{"formula": "amorphous SiO2 with 4.1 OH per 100 Å² of surface", "case": "reaction O-H* + Hf(NMe2)4 → O-Hf(NMe2)3* + HNMe2 (Hf(NMe2)4 = tetrakis(dimethylamido)hafnium) at a full inhibitor layer of 1,3-diisopropylimidazol-2-ylidene (bound by IiPr + H* → C9H17N2*; 0.7 per nm²), 1.45 nm² supercell, gas pressure 10 Pa", "xc": "transition-state theory on ωB97M-V//r2SCAN+rVV10", "remark": "not checked against measurements; from a constrained structure, not a true saddle; one patch of a glass that a learned potential made; the slab has a lower form; with estimated vibrations", "Arrhenius activation energy for reaction from the adsorbed state (250 °C) [eV]": 0.41, "log10 of the rate constant from the adsorbed state in s⁻¹ at 250 °C": 9.1, "log10(k_rev/s⁻¹) at 250 °C": 1.3, "lg of the reactive collision probability at the surface at 250 °C": -0.1}
{"formula": "amorphous Si3N4 surface with 4.3 NH2 nm⁻² and 4.3 NH nm⁻²", "case": "reaction [C2F3O2]* + Ru(tmm)(CO)3 → [C2F3O2]Ru(tmm)(CO)2* + CO (Ru(tmm)(CO)3 = tricarbonyl(trimethylenemethane)ruthenium) at a full inhibitor layer of CF3COOH (bound by CF3COOH + NH2* → C2O2F3* + NH3; 3.4 per nm²), 1.16 nm² supercell, gas pressure 10 Pa", "xc": "transition-state theory on optB88-vdW//r2SCAN+rVV10", "remark": "not checked against measurements; an unconfirmed saddle; its edge-sharing tetrahedra may be unusually reactive; one patch of a glass that a learned potential made; the slab has a lower form; with estimated vibrations", "Arrhenius activation energy for reaction from the adsorbed state (250 °C) [eV]": 1.68, "log10 of the rate constant from the adsorbed state in s⁻¹ at 250 °C": -2.8, "log10(k_rev/s⁻¹) at 250 °C": 11.1, "lg of the reactive collision probability at the surface at 250 °C": -14.3}